Crystal, Symmetry, Method, Remark, ΔH_f [eV atom⁻¹], observed
CdCuF3, P2/m, revPBE, doubtful: it includes the strain energy of another functional's geometry, -1.6, -
mercury(II) sulfide, "P6₃mc, No. 186", PBE+D3(BJ), doubtful: it includes the strain energy of another functional's geometry, -0.2, "HgS (red, P3121): formation enthalpy -13.9 kcal/mol (298 K)"